DFT results

Within mBEEF, Ag4Al (C2/m) is found to have a density of states within about 0.4 eV of the Fermi level of 0.267 states/eV per atom. The V_Ca× defect (site 1 of 3) in Ag6 Ca5 Sr1 (P2/m) (24 atoms/cell) was studied in DFT (PBEsol), where its density of states within about 0.4 eV of the Fermi level equals 0.611 states/eV per atom.